DFT results

* NaBeN (space group P63/mmc): PBE V/N 10.2 Å^3/atom